First-principles data

Compound & Space group & Case & Method & Result \\
\hline
Sn$_2$H$_2$Cl$_4$ & No. 14 & under 0.5 GPa & DD-RSH-CAM & calculated bandgap energy 5.65 eV \\
Sc$_2$FeZn$_4$Ge$_2$ & No. 139 & with the lattice vectors of Sc$_2$FeAl$_4$Ge$_2$ & MACE-MPA-0 (machine-learned potential) & bulk modulus K 99 GPa \\